At the r²SCAN level, Hf₃TaGa₂ (space group Fmm2) (remark: +1.90 eV on another face) shows an E_ads(H) − E_ads(N) (r2SCAN) of 2.43 eV.

At the r²SCAN level, Ta2ZnGa2Al3 (space group P-4m2) (remark: +0.54 eV on another face) shows an E_ads(H) − E_ads(N) (r2SCAN) of 1.39 eV.

At the r²SCAN level, Ta₅GeSi₂ (space group I4/mcm) (remark: +2.19 eV on another face) shows an E_ads(H) − E_ads(N) (r2SCAN) of 1.76 eV.